DFT results

formula; symmetry; system; theory; remark; ²⁷Al isotropic hyperfine coupling constant [MHz]; b(²⁷Al) = (A∥ − A_iso)/2 [MHz]
α-Al2O3; R-3c; Hf on Al's site next to Zr on Al's site, charge -1, spin 1/2, about C1 symmetry, nucleus: Al with 6 O at 1.82 to 1.99 Å, 3.23 Å from the atom with the most spin; hybrid DFT (HSE06); the isotropic part lacks core polarization; 18.4; 0.43